Computed values

formula, space group, case, functional, remark, result
MoIr5, P2/m, -, hybrid DFT (HSE06), -, V/N 14.2 Å^3/atom
hexagonal C6N6O3, P6_3/m, at 4 GPa, DFT (r2SCAN), -, calculated direct band gap 2.194 eV
Sr2CuAuO4, P4/mmm, -, DFT-PBEsol, -, calculated band gap Eg 0.00 eV
tetragonal TiMo2Sb, P4_2/mmc, -, DFT-PBEsol, -, bulk elastic modulus 206 GPa
Ni4InSn7, P-43m, -, hybrid DFT (HSE06), -, calculated band gap Eg 0.00 eV
tetragonal MgNi, P4/mmm, -, SOGGA11, -, DOS near EF (about ±0.2 eV) 0.468 states/eV per atom; average vF 5.151 10⁵ m/s
monoclinic yttrium niobate, P2/c, -, DFT (r2SCAN), -, mh* (harmonic average over directions) 1.778 m0; isotropic shear modulus μ (Hill approximation) 70.73 GPa; Young's modulus (Voigt–Reuss–Hill average) 185.3 GPa; highest Γ-point phonon frequency of the simulation cell 805.8 1/cm; Hill-averaged Poisson ratio 0.310; longitudinal sound velocity vl (polycrystalline) 6.789 km/s
VMo, Pm-3m, 1 + 1 superlattice, DFT (r2SCAN), doubtful: two programs disagree under PBEsol, λ 0.325
tetragonal MgRuNi2C, P4/mmm, -, DFT (r2SCAN), -, heat of formation -0.13 eV per atom
orthorhombic HfTi5In2, Cmmm, -, DFT-PBEsol, -, heat of formation -0.15 eV per atom
LiScNiSi, F-43m, -, hybrid DFT (HSE06), without LO-TO splitting, ω_max(Γ) 460 1/cm
Sn4AsI3Br2, C2/m, -, hybrid DFT (HSE06), -, calculated band gap Eg 0.75 eV